crystal; case; functional; remark; result
gas-phase dissociative ionization e⁻ + Te(vinyl) → Te⁺ + C2H3 + 2 e⁻; -; r²SCAN-D4//ωB97X-D3(BJ); not checked against measurements; thermochemical threshold energy at 0 K 11.60 eV
gas-phase reaction e + Rh(PF3) → PF3⁺ + Rh + 2e; -; PBE0-D3(BJ)//ωB97X-D3(BJ); "not checked against measurements; a ground state's spin is unsure; an atom's spin-orbit lowering may be too small"; thermochemical threshold energy at 0 K 13.35 eV
non-polar orthorhombic (Pbcn) HfO2 with Si on 6.25% of the cation sites and uncompensated vacancies on 1.56% of the O sites; stress-free, one quasi-random Hf30Si2O63 cell; DFT (r2SCAN); not checked against measurements; "shortest edge of the pseudocubic cell 4.900 Å; middle edge of the pseudocubic cell 5.135 Å; longest edge of the pseudocubic cell 5.616 Å"
amorphous Al2O3 on SnO(001); "Al atom (bonded to 4 O at 1.74 to 1.81 Å; 5.7 Å into the amorphous Al2O3 from the interface) in a stack"; r²SCAN ΔSCF on HSE06+D3(BJ) geometries; "atoms' shifts narrowly missed their lab check; one small model of the interface; the frozen core made Al's shifts 12% off in test molecules"; core-level Al 2p binding-energy shift (relative to the mean line inside the amorphous Al2O3) -0.03 eV